DFT results

At the r2SCAN level, the 99Ru Mössbauer spectrum of CaLa2Ru [R-3m] shows a Ru isomer shift δ (vs. Ru metal) of 0.35 mm/s, an eQV_zz(Ru) of -0.14 mm/s, an EFG tensor eigenvalue Vzz for Ru of -1.80 ×10²¹ V/m² and a quadrupole asymmetry parameter for ruthenium of 0.00.
According to r2SCAN, MnZrGe [P4/nmm, no. 129] has a lightness in the CIE L*a*b* color space of 75, an a* value of 2, a yellowness (b*) of 3 and a CIELAB chroma of 3.
At the r2SCAN level, Zn3Mg9Ba [C2/m, no. 12] shows a mean Bader charge on barium atoms of 0.93 e, a mean Bader charge on magnesium atoms of 0.87 e and a mean Bader charge on zinc atoms of -2.72 e.
According to r2SCAN, TlNaO2 [R-3m, no. 166] has a hole eff. mass (ab plane) of 2.1 m₀ and a hole effective mass along c of 8.3 m₀.
According to r2SCAN, Al3CuPt4Ca2 [P-4m2, no. 115] has an EFG tensor eigenvalue Vzz for Ca of 1.70 ×10²¹ V/m², a quadrupole asymmetry parameter for calcium of 0.33, a magnitude of CQ(Ca) of 1.68 MHz, a highest zero-field quadrupole resonance frequency of the Ca nuclei of 0.356 MHz, an EFG tensor eigenvalue Vzz for Cu of -0.17 ×10²¹ V/m² and a quadrupole asymmetry parameter for copper of 0.00.
At the r2SCAN level, AuPd2SrGe [P4/nmm, no. 129] shows a D(EF) of 0.38 per eV per atom.
At the r2SCAN level, Zn3Hf [Pm-3m, no. 221] shows a rigidity modulus of 40.4 GPa, an E of 108 GPa, a Poisson ratio (ν) of 0.34, a calculated density of 9.74 g cm⁻³, a hydrostatic bulk modulus of 113 GPa and a universal anisotropy factor AU of 5.7.
At the r2SCAN level, GaRh6Ru [P4/mmm, no. 123] shows an average atomic basin volume of ruthenium from Bader analysis of 13.3 Å³, an average atomic basin volume of rhodium from Bader analysis of 14.2 Å³ and an average atomic basin volume of gallium from Bader analysis of 11.0 Å³.
At the r2SCAN level, InZnAgTi [P4mm, no. 99] shows a D(EF) of 0.31 per eV per atom.
According to r2SCAN, TlPt5P [P4/mmm, no. 123] has an unscreened plasma frequency of 3.52 eV, an RMS Fermi velocity of 6.21 ×10⁵ m/s, an electrical resistivity times electron MFP of 26.6 ×10⁻¹⁶ Ω m², a lowest plasma frequency ωp of 3.28 eV, a maximum plasma frequency of 3.94 eV and an electrical resistivity times electron mean free path (ρ·λ) for transport along the best axis of 20.9 ×10⁻¹⁶ Ω m².
According to r2SCAN, Cr6CN [P-1] has a partial DOS of Cr 3d states at EF per eV and Cr atom of 0.30, a partial DOS of C 2p states at EF per eV and C atom of 0.046 and a partial DOS of N 2p states at EF per eV and N atom of 0.026.
At the r²SCAN+rVV10 level, Sc3Te4 [Cmmm, no. 65] shows an absorption cross section per unit volume of a small sphere in water from 400 to 700 nm of 12 μm²/μm³ and an absorption cross section per unit volume of a small sphere in water from 700 to 1350 nm of 4.5 μm²/μm³.
According to r²SCAN+U, TiScO3 [R-3, no. 148] has a bulk modulus B0 of 195 GPa.
According to r2SCAN, AgPd14V [P4/mmm, no. 123] has a magnetization M of 0.0 μB per atom.
At the r2SCAN level, PaTbGe2O8 [I-4m2, no. 119] shows a mean Bader charge on terbium atoms of 2.28 e, a mean Bader charge on protactinium atoms of 3.12 e, a mean Bader charge on germanium atoms of 2.47 e and a mean Bader charge on oxygen atoms of -1.29 e.
At the r2SCAN level, TaWAl6 [P4/mmm] shows an absorption cross section per unit volume of a small sphere in water from 400 to 700 nm of 6.1 μm²/μm³ and an absorption cross section per unit volume of a small sphere in water from 700 to 1350 nm of 4.5 μm²/μm³.
According to r2SCAN, Sn4Ag2Ba3 [C2/m, no. 12] has an absorptive part ε2 of the interband dielectric function averaged from 800 to 2500 nm of 15.
At the r2SCAN level, Ir4MgBa2Ge4 [Cmcm, no. 63] shows an average atomic basin volume of barium from Bader analysis of 25.6 Å³, an average atomic basin volume of magnesium from Bader analysis of 7.4 Å³, an average atomic basin volume of iridium from Bader analysis of 24.9 Å³ and an average atomic basin volume of germanium from Bader analysis of 18.0 Å³.
At the r2SCAN level, ZrAl2Y2Ba5O13 [P6_3/mmc, no. 194] shows an effective mass of conduction electrons within the a–b plane of 0.78 m₀ and an effective electron mass in the c direction of 2.3 m₀.
At the r2SCAN level, ordered ZrSb0.5As0.5 [P6_3/mmc, no. 194] shows a mean atomic volume of 22 Å3/atom.
According to r²SCAN+rVV10, Ag3Rb2CsSb2 [R-3m, no. 166] has a mean atomic volume of 34 Å3/atom.
At the r2SCAN level, Ti6Si2B [P-62m] shows a Ti–B nearest-neighbor distance of 2.31 Å and a Ti–Si nearest-neighbor distance of 2.64 Å.
At the r2SCAN level, Ag2MgCa [R-3m, no. 166] shows an interband ε2 at 3 eV of 3.0 and an interband ε2 at 5 eV of 3.4.
At the r2SCAN level, BaCu2Zn3 [P6/mmm] shows an interband ε2 at 0.5 eV of 73, an interband ε2 at 0.75 eV of 42, an interband ε2 at 1 eV of 35, an interband ε2 at 1.25 eV of 28, an interband ε2 at 1.5 eV of 15 and an interband ε2 at 2 eV of 14.
At the r2SCAN level, Co4WTi [F-43m, no. 216] shows a heat of formation of 0.0 eV/atom.
At the r²SCAN+rVV10 level, Sn3S4 [R-3m, no. 166] shows an interband ε2 at 3 eV of 15 and an interband ε2 at 5 eV of 9.1.
At the r2SCAN level, Sr4Pt2Cu [R-3m] shows an interband ε2 at 0.5 eV of 41, an interband ε2 at 0.75 eV of 36, an interband ε2 at 1 eV of 28, an interband ε2 at 1.25 eV of 20, an interband ε2 at 1.5 eV of 14 and an interband ε2 at 2 eV of 12.
According to r2SCAN, RuFeV14 [P4/mmm, no. 123] has an unscreened plasma frequency of 5.75 eV, an RMS Fermi velocity of 3.64 ×10⁵ m/s, an electrical resistivity times electron MFP of 5.87 ×10⁻¹⁶ Ω m², a lowest plasma frequency ωp of 5.73 eV, a maximum plasma frequency of 5.78 eV and an electrical resistivity times electron mean free path (ρ·λ) for transport along the best axis of 5.74 ×10⁻¹⁶ Ω m².
According to r2SCAN, Al2NiHf3N [Fd-3m, no. 227] has a rigidity modulus of 128 GPa, an E of 308 GPa, a Poisson ratio (ν) of 0.21, a calculated density of 10.5 g cm⁻³, a hydrostatic bulk modulus of 175 GPa and a universal anisotropy factor AU of 0.00.
According to r²SCAN+U, Mn3O5F [P2/m, no. 10] has a ρλ along the worst axis of 61.8 ×10⁻¹⁶ Ω m² and a spin polarization P of the electric current of 100 %.
At the r2SCAN level, IrCa7N6 [Ibam, no. 72] shows an average atomic basin volume of calcium from Bader analysis of 13.4 Å³, an average atomic basin volume of iridium from Bader analysis of 20.5 Å³ and an average atomic basin volume of nitrogen from Bader analysis of 18.4 Å³.
At the r2SCAN level, Zr4AgZn5 [P4/mmm] shows an absorptive part ε2 of the interband dielectric function averaged from 800 to 2500 nm of 42.